Computed values

Within rigid-ion Morse (force field), ordered Ge₀.₂₅Si₀.₇₅O₂ [P321] is found to have a total energy with respect to the P3-ordered phase of -0.006 meV per atom.